Simulation summary

HSE06@PBE run on Sr2HfZrO6 in No. 99 finished: calculated E_g (direct) = 5.455 eV
HSE06@PBE run on BaLi2SnSe4 in No. 121 finished: calculated E_g (direct) = 2.488 eV [measured: band gap = 2.18 eV (tetragonal)]
HSE run on Rb6SbPTe8 in No. 38 finished: calculated E_g (direct) = 1.177 eV
rev-vdW-DF2 run on AlB5N6 in No. 6 finished: calculated E_g (direct) = 2.490 eV